DFT results

bond-switching model of amorphous SiO2 at normal density, one NH3 molecule, in the ring of 9 Si and 9 O forming one cell's limiting constriction, whose centre lies 2.46 Å from the nearest atom of the undistorted network, shortest contact 2.33 Å for H···O; r2SCAN+rVV10 (remark: not checked against measurements; the glass is a bond-switching model); activation energy for permeation, from the gas phase to the top of the easiest path through the glass: 0.05 eV; diffusion activation energy ED (maximum along the most favourable pathway through the glass, measured from the most stable site): 0.70 eV; ΔZPE (permeation barrier): 0.09 eV